DFT results

CsTl3In2Cl6 (C2/m) by r2SCAN+rVV10 -> electron density of states mass 0.99 m_e, effective density of conduction states at 300 K 2.5e+19 per cm³, distance to the next conduction band 0.46 eV, hole mass 1.2 m_e, hole density of states mass 2.6 m_e, effective density of valence states at 300 K 1.1e+20 per cm³
Ba3SrGe2O8 (P-3m1) by r2SCAN with spin–orbit coupling -> valence spin splitting 0.00 meV, valence spin splitting coefficient α 0.00 eV Å, conduction spin splitting 0.00 meV, conduction spin splitting coefficient α 0.00 eV Å
CaLaCu (I4mm) by r2SCAN+rVV10 -> electrons per atom (filled shells, La 5d) 2.6, band centre from the Fermi level (filled shells, La 5d) -1.37 eV, electrons per atom (filled shells, La 4f) 0.1, band centre from the Fermi level (filled shells, La 4f) -1.29 eV, electrons per atom (filled shells, Cu 3d) 9.7, band centre from the Fermi level (filled shells, Cu 3d) -3.05 eV
Ag3InAl (P21/c) by r2SCAN -> plasma frequency 6.11 eV, rms Fermi velocity 9.33 ×10⁵ m/s, resistivity times mean free path 13.4 ×10⁻¹⁶ Ω m², lowest plasma frequency 5.95 eV, highest plasma frequency 6.33 eV, resistivity times mean free path along best axis 12.3 ×10⁻¹⁶ Ω m²